First-principles data

Compound  System  Theory  Remark  Result
bare p(2x2) Ge(100) slab with buckled Ge–Ge dimers  band of the symmetric N-C stretch of CH3 bonded to N (the higher in wavenumber of 2 such; 3 modes per cell) at the reacting site after the step Hf(NMe2)4 → Hf(NMe2)3* + NMe2*, cell area 1.3 nm²  r2SCAN+rVV10  the product may have lower forms  mean length of the bonds involved in the stretch 1.450 Å; bond-projected interatomic force constant in Cartesian coordinates 20.0 eV/Å²; fraction of the band's vibrational character from the assigned motion 75 %
clean (-111) surface of HfO2 in the monoclinic phase  band of the antisymmetric Mo-Cl stretch of Cl bonded to Hf and Mo (mixed with the skeletal bend at Mo bonded to four Cl and two O; one mode per cell) at the reacting site after the step MoCl5 → MoCl4* + Cl*, cell area 1.3 nm²  rev-vdW-DF2  the product may have lower forms  mean length of the bonds involved in the stretch 2.406 Å